Simulation summary

We ran DFT (PBEsol) on ordered Zr2In0.5Al0.5 (P-6m2) (remark: without LO-TO splitting) and found that its highest-frequency Γ mode without LO–TO splitting is 278 cm⁻¹.